compound; case; theory; remark; result
hydrogenated amorphous silicon carbide (SiC:H) with 42% H (modelled as Si40C44H60); reaction Si-C + HBr → Si-Br + H-C of one molecule with one Si-C bond, at one 1.89 Å bond picked for a low product, with the attacked Si bonded to 4 C, and the leaving C to 1 H and 3 Si at angles of 84°, 113° and 116° to the bond, with the molecule beside it, before it reacts; r²SCAN+rVV10; the glass is a bond-switching model; "net Bader charge of the silicon atom under attack 2.78 e; Bader effective charge of the departing C atom -2.01 e; partial charge (Bader) on the molecule's Br -0.12 e; QTAIM charge of the transferred H atom 0.11 e"
SiO2 (amorphous, densified); reaction Si-O + NH3 → Si-NH2 + H-O of one molecule with one Si-O bond, with the molecule sitting beside a single 1.63 Å bond picked because its product lies low, unreacted, with 4 O on the attacked Si and 2 Si on the leaving O at 138° to the bond; r²SCAN+rVV10; "the glass is a bond-switching model; other bonds change too"; "net Bader charge of the silicon atom under attack 3.25 e; Bader effective charge of the departing O atom -1.62 e; partial charge (Bader) on the molecule's N -1.38 e; QTAIM charge of the transferred H atom 0.47 e"